First-principles data

crystal  symmetry  system  method  remark  formation energy [eV]
Rh2CoAl4  P4/mmm  neutral Ar interstitial, 28-atom cell, from the pure elements  PET-OMat-S (machine-learned potential)  -  4.02
LaY2Cu2Al7  C2/m  neutral La-on-Y antisite, 36-atom cell, from the pure elements  r²SCAN+SOC  doubtful: it includes the strain energy of another functional's geometry  0.42
Ga$_6$AlAsSb$_6$  R3m  neutral gallium vacancy (site 6 of 6), 42-atom supercell, elemental reference states  HSE06  doubtful: it includes the strain energy of another functional's geometry  3.10
Ba8Pd3Cu  R-3m  neutral Pd interstitial, 24-atom cell, from the pure elements  SCAN+rVV10  doubtful: it includes the strain energy of another functional's geometry  -1.01